perovskite AlTi<sub>3</sub>C, substitutional O impurity at the C site (OC), 1 in every 8 substituted
functional: r2SCAN
density of electronic states g(E) within roughly 0.4 eV on either side of the Fermi level: 0.738 states/eV per atom